DFT results

At the DFT (r2SCAN) level, Al5As2PSe3 (Pmm2) shows a valence-band Fröhlich constant of 0.991, a binding energy E_pol of a hole polaron of 44 meV, a polaron-renormalized hole effective mass of 1.5 m₀ and a mean energy of the longitudinal polar phonons of 41 meV.